r2SCAN gives Ca3ZnTa4N4O8 [No. 111] (remark: doubtful: the cell and its end members may not have kept one structure) a ΔH_mix relative to CaTaNO2 (I4/mcm) and ZnTaNO2 (I4/mcm) of 3.569 meV atom⁻¹.